First-principles data

At the r2SCAN level, SrCrN3 (P21/m) shows an average Sr Bader charge of 1.57 e, an average Cr Bader charge of 1.56 e and an average N Bader charge of -1.04 e. At the r2SCAN level, Ni2ZnGa (Fm-3m) shows an average Ni Bader charge of -0.29 e, an average Zn Bader charge of 0.28 e and an average Ga Bader charge of 0.30 e.